Calculated properties

| Formula | System | Theory | Remark | Result |
|---|---|---|---|---|
| the reaction HCOOH* → CHOH* + O* on Mo(110) precovered with 2.3 (Cp) per nm² | 1.75 nm² cell | optB88-vdW//rev-vdW-DF2 | the same calculation in rev-vdW-DF2 missed its lab check on clean surfaces' barriers; the barrier may be too high, as the path starts above the reactants' lowest state; any barrier to entering the layer is left out | TS energy vs. gas-phase reactant -1.24 eV |
| the reaction HCN* → CH* + N* on Ru(0001) precovered with 7.9 F per nm² | 1.02 nm² cell | r2SCAN+rVV10//rev-vdW-DF2 | the same calculation in rev-vdW-DF2 missed its lab check on clean surfaces' barriers; the layer rearranges into a higher form than its reference, and a lower one may exist; the barrier may be too low, as DFT didn't follow the whole path; any barrier to entering the layer is left out | TS energy vs. gas-phase reactant -0.62 eV |
| RhCl(CO)₂* dissociation into RhCl(CO)* and CO* on B-precovered Rh(111) (23.8 B/nm²) | slab area 1.01 × 10⁻¹⁴ cm² per cell | RPBE//rev-vdW-DF2 | the layer has a lower arrangement that the search missed; the barrier may be too high, as the path starts above the reactants' lowest state; the surface itself rearranges; the layer rearranges into a lower form than its reference | TS energy vs. gas-phase reactant -2.21 eV; difference in gas-referenced transition-state energy between the covered and clean surfaces (covered − clean) -0.54 eV |